Relaxed structures from a DFT study of these cases:
- tetrakis(dimethylamido)hafnium adsorbed on a full inhibitor layer of butanoic acid (bound by nPrCOOH + OH* → C4H7O2* + H2O; 5.0 per nm²) on amorphous HfO2 with 6.7 OH per nm²
- the reaction [C4H7O2]* + Hf(NMe2)4 → NMe2* + [C4H7O2]Hf(NMe2)3* (Hf(NMe2)4 = tetrakis(dimethylamido)hafnium) at a full inhibitor layer of butanoic acid (bound by nPrCOOH + OH* → C4H7O2* + H2O; 5.0 per nm²) on amorphous HfO2 with 6.7 OH per nm²
- the reaction Hf(NMe2)4 → HfC8H24N4(H)* (in which the surface's O-H bond parts, with what it took from the surface in brackets; Hf(NMe2)4 = tetrakis(dimethylamido)hafnium) at a full inhibitor layer of butanoic acid (bound by nPrCOOH + OH* → C4H7O2* + H2O; 5.0 per nm²) on amorphous HfO2 with 6.7 OH per nm²
- the reaction O-H* + Hf(NMe2)4 → O-Hf(NMe2)3* + HNMe2 (Hf(NMe2)4 = tetrakis(dimethylamido)hafnium) at a full inhibitor layer of butanoic acid (bound by nPrCOOH + OH* → C4H7O2* + H2O; 5.0 per nm²) on amorphous HfO2 with 6.7 OH per nm²
- tetrakis(dimethylamido)hafnium adsorbed on a full inhibitor layer of butanoic acid (bound by nPrCOOH + OH* → C4H7O2* + H2O; 5.0 per nm²), less one molecule per cell, on amorphous HfO2 with 6.7 OH per nm²
- the reaction Hf(NMe2)4 → HfC8H24N4(H)* (in which the surface's O-H bond parts, with what it took from the surface in brackets; Hf(NMe2)4 = tetrakis(dimethylamido)hafnium) at a full inhibitor layer of butanoic acid (bound by nPrCOOH + OH* → C4H7O2* + H2O; 5.0 per nm²), less one molecule per cell, on amorphous HfO2 with 6.7 OH per nm²
- the reaction O-H* + Hf(NMe2)4 → O-Hf(NMe2)3* + HNMe2 (Hf(NMe2)4 = tetrakis(dimethylamido)hafnium) at a full inhibitor layer of butanoic acid (bound by nPrCOOH + OH* → C4H7O2* + H2O; 5.0 per nm²), less one molecule per cell, on amorphous HfO2 with 6.7 OH per nm²
- the reaction [C4H7O2]* + Hf(NMe2)4 → NMe2* + [C4H7O2]Hf(NMe2)3* (Hf(NMe2)4 = tetrakis(dimethylamido)hafnium) at a full inhibitor layer of butanoic acid (bound by nPrCOOH + OH* → C4H7O2* + H2O; 5.0 per nm²), less one molecule per cell, on amorphous HfO2 with 6.7 OH per nm²

They can include metastable forms and reference structures, such as a clean host or a free molecule. Learned potentials proposed many of the starting structures, and made any amorphous part.

A slab (C28H68Hf29N4O68), relaxed in r2SCAN+rVV10 with the first 49 atoms held:
197
Lattice="11.0452 0 0 -0.3012 10.8186 0 0 0 32.5" pbc="T T F"
H 3.936 6.808 6
O 4.147 7.473 6.655
H 0.503 1.544 7.021
H 2.618 3.776 7.005
O 1.034 0.885 7.479
O 1.971 3.436 7.627
H 6.892 8.544 7.691
O 1.544 9.102 7.869
O 9.528 8.735 8.066
Hf 3.057 7.979 8.209
H 4.377 10.627 8.22
O 2.018 6.307 8.3
O 4.565 9.685 8.312
O 6.901 8.257 8.61
Hf -0.088 9.996 8.559
O 10.165 4.413 8.75
Hf 2.333 1.742 8.914
O 4.261 1.958 8.916
Hf 1.026 4.792 8.981
H 6.879 6.044 8.958
O 9.872 0.572 9.287
O 6.962 5.309 9.578
O 7.571 2.533 9.751
Hf 8.725 8.243 9.782
O 1.72 0.124 9.932
Hf 5.617 9.168 10.042
O 1.548 3.061 10.13
Hf 8.717 4.309 10.109
O 3.958 7.954 10.117
Hf 5.618 2.347 10.356
O 9.403 6.454 10.389
O 10.53 9.066 10.431
O 5.564 0.263 10.567
Hf 8.797 1.012 10.78
O 7.66 9.826 10.836
O 0.983 5.385 10.872
O 5.046 4.194 10.951
O 6.887 7.56 10.973
O 9.74 2.813 11.216
Hf 6.206 5.764 11.69
O 1.466 8.172 11.661
Hf 0.733 10.249 11.7
Hf -0.152 6.857 11.828
Hf 0.517 3.438 11.92
O 7.726 4.499 11.956
O 4.279 2.079 12.061
O 6.846 1.814 12.203
Hf 3.387 7.977 12.179
O 5.192 9.052 12.168
O 10.008 0.197 12.228
O 1.031 1.514 12.375
O 4.175 6.128 12.37
O 10.275 5.021 12.575
O 2.795 10.18 12.581
Hf 5.212 0.316 12.689
Hf 4.032 3.947 12.798
O 9.376 8.124 12.752
Hf 7.355 8.699 12.781
O 2.066 4.089 13.224
O 6.789 6.845 13.451
Hf 7.505 3.145 13.559
O 5.79 4.292 13.6
O 6.67 10.443 13.613
O 0.421 9.915 13.703
O 0.367 6.864 13.864
Hf 10.778 1.071 13.989
O 8.855 1.721 14.226
O -0.043 3.15 14.239
O 2.945 8.121 14.249
O 4.339 0.19 14.617
Hf 10.229 5.137 14.554
Hf 10.072 8.6 14.706
Hf 2.194 10.073 14.694
O 8.297 4.686 14.789
O 6.472 1.887 14.874
O 3.825 2.932 14.875
O 7.91 8.712 14.89
O 1.587 1.221 15.137
H 5.815 4.687 15.066
Hf 1.856 3.355 15.172
Hf 7.941 0.203 15.316
O 9.626 10.529 15.345
O 3.262 5.418 15.44
Hf 7.431 6.626 15.379
Hf 1.782 6.87 15.383
O 9.472 6.813 15.524
H 5.228 8.414 15.725
O 0.756 5.074 15.818
O 0.804 8.602 15.819
Hf 4.87 1.625 15.91
O 6.02 5.089 15.978
O 5.56 7.582 16.078
O 5.788 10.583 16.557
Hf 4.458 5.98 16.879
O 2.745 10.017 16.858
O 8.146 1.685 16.962
O 2.875 7.319 17.195
O 2.035 3.252 17.315
H 2.795 8.28 17.338
O 6.101 2.433 17.493
O 7.709 6.645 17.529
O 7.641 9.871 17.454
C 7.369 2.446 17.596
C 6.42 10.049 17.564
O 3.69 1.138 17.706
H 0.163 9.989 17.665
C 2.998 0.088 17.766
H 0.428 0.893 17.966
H 8.424 4.226 17.968
O 3.665 4.504 18.171
C 2.648 3.75 18.29
C 0.307 10.742 18.443
C 7.982 3.419 18.567
O 5.791 6.288 18.62
C 7.018 6.605 18.579
H 4.605 9.592 18.568
H 9.838 2.372 18.801
C 5.659 9.727 18.812
C 1.768 10.683 18.92
H 0.883 6.067 19.147
H 7.18 3.858 19.165
H 0.822 7.815 19.246
H 6.029 8.785 19.214
H 9.351 10.559 19.214
H 1.962 9.689 19.34
C 9.051 2.774 19.444
H 5.795 0.962 19.456
H 1.368 2.717 19.624
C 10.376 10.518 19.586
H 2.26 0.606 19.697
C 2.176 3.449 19.681
H 8.099 8.007 19.683
C 7.742 6.981 19.843
H 3.19 7.951 19.849
C 6.133 0.008 19.868
H 8.653 6.375 19.871
C 0.747 6.9 19.853
H 8.615 1.918 19.968
H 10.154 4.568 19.957
H 3.493 6.208 19.98
H 10.53 9.537 20.043
H 7.201 0.112 20.088
H 1.754 4.376 20.091
H 3.753 2.079 20.201
H 10.777 6.844 20.252
H 10.793 0.454 20.371
C 9.639 3.744 20.457
C 3.074 7.076 20.504
C 3.289 2.977 20.617
H 4.074 3.737 20.653
N 1.699 6.886 20.936
H 3.995 10.392 20.942
H 5.989 7.335 21.029
H 10.364 3.247 21.106
H 8.862 4.171 21.097
C 6.967 6.859 21.139
C 5.064 10.506 21.143
H 6.762 5.803 21.343
H 3.73 7.261 21.374
H 5.413 9.576 21.599
H 5.481 0.486 21.879
H 1.875 2.032 21.963
C 2.735 2.706 22.008
H 7.889 8.555 22.122
H 1.914 10.595 22.116
H 0.547 9.475 22.167
H 4.574 5.418 22.303
C 7.735 7.485 22.294
H 8.725 7.034 22.406
H 2.406 3.634 22.486
H 3.48 2.242 22.657
C 1.316 9.955 22.782
H 0.205 4.656 23.037
Hf 1.783 7.031 22.966
H 7.202 7.374 23.24
C 4.493 5.348 23.388
H 9.603 5.074 23.51
N 2.127 8.966 23.462
H 0.8 10.617 23.495
H 4.56 4.283 23.658
C 10.661 5.19 23.793
H 5.373 5.845 23.826
H 3.785 10.238 23.785
N 3.261 5.938 23.856
N 0.008 6.584 23.865
C 3.107 9.568 24.335
H 9.241 7.265 24.719
H 10.803 4.667 24.753
H 3.713 8.798 24.817
C 10.326 7.299 24.889
H 10.634 8.346 24.911
H 2.629 10.17 25.123
C 3.105 5.748 25.289
H 3.057 4.681 25.557
H 2.185 6.22 25.649
H 3.944 6.189 25.848
H 10.505 6.871 25.89

A slab (C28H68Hf29N4O68), relaxed in r2SCAN+rVV10 with the first 49 atoms held:
197
Lattice="11.0452 0 0 -0.3012 10.8186 0 0 0 32.5" pbc="T T F"
H 3.936 6.808 6
O 4.147 7.473 6.655
H 0.503 1.544 7.021
H 2.618 3.776 7.005
O 1.034 0.885 7.479
O 1.971 3.436 7.627
H 6.892 8.544 7.691
O 1.544 9.102 7.869
O 9.528 8.735 8.066
Hf 3.057 7.979 8.209
H 4.377 10.627 8.22
O 2.018 6.307 8.3
O 4.565 9.685 8.312
O 6.901 8.257 8.61
Hf -0.088 9.996 8.559
O 10.165 4.413 8.75
Hf 2.333 1.742 8.914
O 4.261 1.958 8.916
Hf 1.026 4.792 8.981
H 6.879 6.044 8.958
O 9.872 0.572 9.287
O 6.962 5.309 9.578
O 7.571 2.533 9.751
Hf 8.725 8.243 9.782
O 1.72 0.124 9.932
Hf 5.617 9.168 10.042
O 1.548 3.061 10.13
Hf 8.717 4.309 10.109
O 3.958 7.954 10.117
Hf 5.618 2.347 10.356
O 9.403 6.454 10.389
O 10.53 9.066 10.431
O 5.564 0.263 10.567
Hf 8.797 1.012 10.78
O 7.66 9.826 10.836
O 0.983 5.385 10.872
O 5.046 4.194 10.951
O 6.887 7.56 10.973
O 9.74 2.813 11.216
Hf 6.206 5.764 11.69
O 1.466 8.172 11.661
Hf 0.733 10.249 11.7
Hf -0.152 6.857 11.828
Hf 0.517 3.438 11.92
O 7.726 4.499 11.956
O 4.279 2.079 12.061
O 6.846 1.814 12.203
Hf 3.387 7.977 12.179
O 5.192 9.052 12.168
O 10.008 0.195 12.226
O 1.03 1.513 12.373
O 4.177 6.128 12.373
O 10.275 5.021 12.575
O 2.797 10.181 12.58
Hf 5.208 0.315 12.688
Hf 4.036 3.947 12.802
O 9.376 8.125 12.752
Hf 7.355 8.703 12.779
O 2.069 4.083 13.223
O 6.79 6.846 13.451
Hf 7.508 3.141 13.56
O 5.793 4.289 13.607
O 6.668 10.444 13.611
O 0.423 9.914 13.703
O 0.362 6.866 13.863
Hf 10.777 1.069 13.988
O 8.856 1.715 14.224
O -0.045 3.149 14.236
O 2.947 8.125 14.246
O 4.341 0.194 14.616
Hf 10.229 5.137 14.554
Hf 10.075 8.599 14.706
Hf 2.194 10.077 14.696
O 8.297 4.685 14.793
O 6.486 1.889 14.889
O 3.827 2.928 14.89
O 7.909 8.716 14.889
O 1.584 1.22 15.135
H 5.825 4.683 15.079
Hf 1.856 3.35 15.17
Hf 7.944 0.19 15.319
O 9.63 10.525 15.345
O 3.265 5.418 15.426
Hf 7.426 6.636 15.378
Hf 1.784 6.869 15.375
O 9.467 6.813 15.527
H 5.199 8.403 15.701
O 0.758 5.074 15.813
O 0.808 8.601 15.817
Hf 4.881 1.618 15.92
O 6.029 5.09 15.989
O 5.542 7.576 16.057
O 5.788 10.569 16.549
Hf 4.452 5.973 16.874
O 2.744 10.036 16.86
O 8.173 1.649 16.975
O 2.87 7.314 17.182
O 1.995 3.238 17.318
H 2.788 8.271 17.344
O 6.134 2.412 17.502
C 7.406 2.468 17.545
H 8.301 4.32 17.48
O 7.685 6.708 17.535
O 7.632 9.848 17.457
C 6.411 10.027 17.558
O 3.707 1.149 17.718
H 0.154 10.017 17.651
C 3.001 0.106 17.769
H 0.469 0.934 17.868
O 3.649 4.479 18.141
C 8.027 3.623 18.279
C 2.62 3.745 18.281
C 0.305 10.802 18.395
H 4.58 9.589 18.535
H 9.886 2.591 18.586
O 5.774 6.29 18.618
C 7 6.613 18.584
C 5.634 9.69 18.793
H 7.246 4.104 18.871
C 1.753 10.719 18.91
C 9.247 3.291 19.132
H 0.776 7.932 19.138
H 9.328 10.724 19.129
H 5.973 8.726 19.168
H 9.837 4.203 19.275
H 0.706 6.183 19.3
H 1.922 9.727 19.343
H 5.87 0.914 19.489
C 10.344 10.676 19.525
H 2.245 0.648 19.682
H 1.385 2.7 19.651
C 2.152 3.478 19.682
H 8.148 7.925 19.736
H 3.27 7.971 19.738
H 3.211 6.21 19.794
H 8.605 6.255 19.889
C 7.731 6.917 19.867
C 0.673 7.123 19.875
C 5.825 10.747 19.887
H 1.666 4.394 20.043
H 10.462 9.727 20.056
H 3.861 2.283 20.216
H 6.886 10.771 20.155
H 10.771 0.66 20.256
H 10.718 7.211 20.314
H 8.267 1.797 20.358
C 3.036 7.115 20.388
C 8.842 2.717 20.483
C 3.292 3.119 20.636
H 3.985 3.964 20.691
N 1.686 7.176 20.911
H 3.916 10.431 20.871
H 8.216 3.427 21.032
H 5.99 7.354 21.04
H 9.708 2.485 21.105
C 4.981 10.446 21.118
C 6.935 6.814 21.154
H 3.76 7.122 21.207
H 6.658 5.769 21.334
H 5.231 9.471 21.547
H 10.499 5.016 21.66
H 5.435 0.383 21.891
H 2.084 1.908 21.972
C 2.762 2.766 22.017
H 7.952 8.434 22.167
H 1.351 10.132 22.154
C 7.721 7.377 22.33
H 2.203 3.603 22.448
H 8.674 6.856 22.463
H -0.284 10.724 22.477
H 3.573 2.512 22.703
H -0.098 3.652 22.692
C 10.539 4.675 22.699
Hf 1.282 7.246 22.909
C 0.58 10.212 22.928
H 9.503 4.601 23.067
H 3.441 5.409 23.262
H 4.874 6.441 23.34
H 7.167 7.298 23.268
N 0.221 8.904 23.438
N 0.293 5.564 23.509
H 1.271 0.049 23.723
C 3.914 6.218 23.831
N 3.055 7.383 23.887
H 9.294 9.443 23.985
H 4.606 8.788 24.175
C 10.202 8.991 24.413
C 3.653 8.47 24.626
H 2.984 9.332 24.644
H 4.14 5.823 24.834
H 9.935 7.997 24.782
H 0.83 4.09 24.933
C 0.388 5.097 24.878
H 10.493 9.609 25.277
H 10.445 5.045 25.36
H 1.014 5.767 25.474
H 3.869 8.186 25.668

A slab (C20H44Hf28O68), relaxed in r2SCAN+rVV10 with the first 49 atoms held:
160
Lattice="11.0452 0 0 -0.3012 10.8186 0 0 0 30" pbc="T T F"
H 3.936 6.808 6
O 4.147 7.473 6.655
H 0.503 1.544 7.021
H 2.618 3.776 7.005
O 1.034 0.885 7.479
O 1.971 3.436 7.627
H 6.892 8.544 7.691
O 1.544 9.102 7.87
O 9.528 8.735 8.066
Hf 3.057 7.979 8.209
H 4.377 10.627 8.22
O 2.018 6.307 8.3
O 4.565 9.685 8.312
O 6.901 8.257 8.61
Hf -0.088 9.996 8.559
O 10.165 4.413 8.75
Hf 2.333 1.742 8.914
O 4.261 1.958 8.916
Hf 1.026 4.792 8.981
H 6.879 6.044 8.958
O 9.872 0.572 9.287
O 6.962 5.309 9.578
O 7.571 2.533 9.751
Hf 8.725 8.243 9.782
O 1.72 0.124 9.932
Hf 5.617 9.168 10.042
O 1.548 3.061 10.13
Hf 8.717 4.309 10.109
O 3.958 7.954 10.117
Hf 5.618 2.347 10.356
O 9.403 6.454 10.389
O 10.53 9.066 10.431
O 5.564 0.263 10.567
Hf 8.797 1.012 10.78
O 7.66 9.826 10.836
O 0.983 5.385 10.872
O 5.046 4.194 10.951
O 6.887 7.56 10.973
O 9.74 2.813 11.216
Hf 6.206 5.764 11.69
O 1.466 8.172 11.661
Hf 0.733 10.249 11.7
Hf -0.152 6.857 11.828
Hf 0.517 3.438 11.92
O 7.726 4.499 11.956
O 4.279 2.079 12.061
O 6.846 1.814 12.203
Hf 3.387 7.977 12.179
O 5.192 9.052 12.168
O 10.011 0.197 12.224
O 1.032 1.515 12.373
O 4.179 6.129 12.371
O 10.274 5.022 12.578
O 2.795 10.179 12.579
Hf 5.219 0.319 12.688
Hf 4.037 3.947 12.8
O 9.374 8.126 12.753
Hf 7.355 8.698 12.778
O 2.07 4.089 13.22
O 6.797 6.843 13.456
Hf 7.503 3.146 13.562
O 5.792 4.294 13.607
O 6.675 10.442 13.604
O 0.42 9.913 13.7
O 0.356 6.867 13.869
Hf 10.779 1.07 13.986
O 8.855 1.719 14.217
O -0.044 3.15 14.235
O 2.936 8.115 14.244
O 4.348 0.189 14.612
Hf 10.22 5.137 14.558
Hf 10.072 8.6 14.707
Hf 2.197 10.076 14.685
O 8.289 4.684 14.803
O 6.469 1.879 14.871
O 3.83 2.929 14.878
O 7.905 8.718 14.894
O 1.59 1.216 15.128
H 5.817 4.696 15.096
Hf 1.857 3.356 15.164
Hf 7.945 0.193 15.31
O 9.63 10.527 15.339
O 3.255 5.417 15.444
Hf 7.419 6.647 15.39
Hf 1.775 6.871 15.384
O 9.461 6.815 15.532
O 0.751 5.071 15.814
H 5.231 8.457 15.776
O 0.805 8.608 15.817
Hf 4.871 1.618 15.913
O 6.018 5.11 15.999
O 5.532 7.587 16.06
O 5.798 10.57 16.571
O 2.8 9.998 16.828
O 8.163 1.669 16.931
Hf 4.437 5.995 16.889
O 2.85 7.321 17.212
O 2.06 3.24 17.287
H 2.788 8.29 17.316
O 7.674 9.893 17.449
O 6.129 2.433 17.479
C 7.403 2.475 17.524
H 8.028 4.428 17.595
O 7.682 6.727 17.569
H 0.316 9.941 17.63
C 6.454 10.063 17.578
O 3.698 1.113 17.725
C 3.062 0.028 17.774
H 10.082 3.041 17.974
O 3.626 4.535 18.202
H 0.403 0.708 18.345
C 8.03 3.593 18.302
C 2.643 3.736 18.282
O 5.752 6.317 18.619
C 6.984 6.616 18.61
H 4.691 9.509 18.635
C 0.422 10.502 18.56
C 9.441 3.336 18.81
C 5.731 9.757 18.852
C 1.909 10.505 18.959
H 7.35 3.871 19.11
H 9.846 4.279 19.19
H 6.196 8.883 19.305
H 2.18 9.494 19.286
H 9.55 9.873 19.312
H 5.662 0.996 19.391
H 9.171 1.303 19.486
H 1.529 2.471 19.547
C 2.153 3.36 19.649
C 10.593 9.874 19.634
C 6.119 0.112 19.838
H 2.41 0.378 19.779
H 8.105 7.879 19.844
H -0.155 8.835 19.807
C 9.47 2.269 19.895
H 8.565 6.21 19.935
C 7.689 6.868 19.921
H 7.174 0.347 20.005
H 1.494 4.173 19.981
H 10.466 2.15 20.326
H 3.986 2.428 20.256
H 10.661 10.408 20.585
H 8.783 2.521 20.709
C 3.273 3.153 20.663
H 6.014 4.75 20.695
H 3.822 4.088 20.782
H 4.087 10.37 21.022
H 5.9 7.225 21.052
C 6.846 6.691 21.176
C 5.146 10.598 21.163
C 6.564 5.23 21.505
H 5.613 9.73 21.637
H 7.496 4.678 21.657
H 5.517 0.618 21.857
H 2.199 1.728 21.902
C 2.739 2.673 22.004
H 7.367 7.162 22.015
H 2.046 3.4 22.436
H 5.97 5.135 22.416
H 3.547 2.517 22.72

A slab (C28H68Hf29N4O68), relaxed in r2SCAN+rVV10 with the first 49 atoms held:
197
Lattice="11.0452 0 0 -0.3012 10.8186 0 0 0 32.5" pbc="T T F"
H 3.936 6.808 6
O 4.147 7.473 6.655
H 0.503 1.544 7.021
H 2.618 3.776 7.005
O 1.034 0.885 7.479
O 1.971 3.436 7.627
H 6.892 8.544 7.691
O 1.544 9.102 7.869
O 9.528 8.735 8.066
Hf 3.057 7.979 8.209
H 4.377 10.627 8.22
O 2.018 6.307 8.3
O 4.565 9.685 8.312
O 6.901 8.257 8.61
Hf -0.088 9.996 8.559
O 10.165 4.413 8.75
Hf 2.333 1.742 8.914
O 4.261 1.958 8.916
Hf 1.026 4.792 8.981
H 6.879 6.044 8.958
O 9.872 0.572 9.287
O 6.962 5.309 9.578
O 7.571 2.533 9.751
Hf 8.725 8.243 9.782
O 1.72 0.124 9.932
Hf 5.617 9.168 10.042
O 1.548 3.061 10.13
Hf 8.717 4.309 10.109
O 3.958 7.954 10.117
Hf 5.618 2.347 10.356
O 9.403 6.454 10.389
O 10.53 9.066 10.431
O 5.564 0.263 10.567
Hf 8.797 1.012 10.78
O 7.66 9.826 10.836
O 0.983 5.385 10.872
O 5.046 4.194 10.951
O 6.887 7.56 10.973
O 9.74 2.813 11.216
Hf 6.206 5.764 11.69
O 1.466 8.172 11.661
Hf 0.733 10.249 11.7
Hf -0.152 6.857 11.828
Hf 0.517 3.438 11.92
O 7.726 4.499 11.956
O 4.279 2.079 12.061
O 6.846 1.814 12.203
Hf 3.387 7.977 12.179
O 5.192 9.052 12.168
O 10.035 0.163 12.199
O 1.042 1.501 12.379
O 4.145 6.134 12.395
O 10.265 5.019 12.578
O 2.838 10.198 12.568
Hf 5.248 0.34 12.675
O 9.354 8.117 12.721
Hf 4.056 3.947 12.789
Hf 7.34 8.677 12.802
O 2.074 4.071 13.21
O 6.748 6.845 13.491
Hf 7.49 3.184 13.572
O 5.802 4.335 13.563
O 6.648 10.438 13.61
O 0.458 9.874 13.73
O 0.374 6.886 13.845
Hf 10.724 1.022 13.957
O 8.826 1.666 14.169
O 10.956 3.111 14.198
O 2.948 8.184 14.301
Hf 10.277 5.134 14.541
O 4.315 0.452 14.593
Hf 2.289 10.194 14.606
Hf 10.04 8.559 14.698
O 6.514 1.946 14.905
O 3.809 3.156 14.92
O 8.31 4.612 14.858
O 7.9 8.71 14.883
O 1.55 1.186 15.107
Hf 1.8 3.216 15.104
Hf 7.928 0.152 15.306
O 9.621 10.501 15.327
Hf 7.37 6.534 15.433
O 9.413 6.747 15.391
Hf 1.777 7.003 15.486
O 0.983 5.068 15.642
H 4.993 7.961 15.796
Hf 4.922 1.837 15.954
O 0.591 8.404 16.013
O 5.634 7.511 16.36
O 5.751 10.711 16.513
O 6.179 5.141 16.554
H 6.431 4.225 16.72
O 2.602 10.056 16.73
H 9.763 3.82 16.798
O 8.306 1.594 16.922
O 3.086 6.685 16.916
O 2.002 3.184 17.225
H 0.268 0.813 17.437
O 8.105 7.033 17.434
O 7.527 9.879 17.447
C 7.644 2.454 17.534
O 6.363 2.559 17.482
C 6.314 10.122 17.531
C 2.893 0.158 17.592
O 3.731 1.11 17.575
H -0.03 9.913 17.709
O 3.95 4.058 17.8
Hf 4.725 6.095 17.78
C 9.82 3.683 17.885
H 10.425 2.786 18.029
C 2.783 3.64 18.103
H 0.429 5.043 18.14
C 0.433 0.053 18.204
H 9.9 5.796 18.331
C 8.4 3.44 18.383
H 7.831 4.37 18.44
C 10.471 4.89 18.535
H 4.459 9.736 18.461
C 7.632 7.175 18.585
C 1.882 0.138 18.693
C 5.503 9.848 18.756
O 6.47 6.807 18.929
H 9.473 0.197 18.982
H 1.899 7.158 18.968
H 9.461 8.068 19.183
H 5.829 8.908 19.199
H 2.031 1.024 19.305
H 5.825 1.128 19.309
H 1.803 10.087 19.318
C 10.498 0.256 19.351
H 8.416 3.035 19.404
H 0.751 8.428 19.448
H 1.331 3.111 19.52
C 2.3 3.613 19.521
H 10.545 4.756 19.618
O 4.069 6.244 19.632
C 8.497 7.824 19.633
C 5.956 0.156 19.789
H 10.64 1.23 19.83
H 2.129 4.651 19.825
C 1.371 7.601 19.81
H 8.016 8.78 19.874
H 3.845 2.179 19.972
H 5.907 4.289 20.026
H 10.318 10.311 20.126
H 6.976 0.132 20.189
H 0.699 6.859 20.237
H 3.055 8.589 20.319
H 3.929 0.154 20.53
C 3.268 2.941 20.498
H 9.252 6.118 20.71
N 2.357 8.04 20.816
H 3.991 3.671 20.858
H 7.412 4.444 20.947
C 8.654 7.01 20.915
C 4.64 10.815 20.908
C 6.337 4.226 21.027
H 7.672 6.656 21.238
H 1.873 1.524 21.387
H 6.251 3.174 21.357
H 1.104 9.654 21.448
H 4.678 9.819 21.352
Hf 4.032 6.357 21.609
H 6.481 8.283 21.649
H 5.107 0.726 21.703
C 2.529 2.346 21.686
H 10.303 8.17 21.689
H 0.719 5.962 21.807
N 5.691 5.139 21.942
C 1.78 8.895 21.86
C 9.317 7.835 22.006
H 1.915 3.106 22.166
H 8.731 8.727 22.236
H 3.226 1.963 22.433
H 2.587 9.389 22.396
H 1.223 8.283 22.568
C 6.11 8.414 22.668
C 1.093 5.57 22.751
N 2.534 5.556 22.797
N 4.772 7.89 22.797
H 0.662 4.563 22.879
H 9.436 7.263 22.929
H 6.156 9.491 22.897
H 7.451 5.259 23.113
C 6.369 5.072 23.221
H 6.818 7.916 23.349
H 0.667 6.186 23.561
H 6.269 4.08 23.692
H 5.976 5.816 23.917
H 4.04 4.939 24.148
C 2.955 4.963 24.056
C 4.219 8.251 24.086
H 2.594 3.928 24.162
H 3.222 7.827 24.22
H 4.141 9.346 24.204
H 2.559 5.529 24.915
H 4.85 7.894 24.916
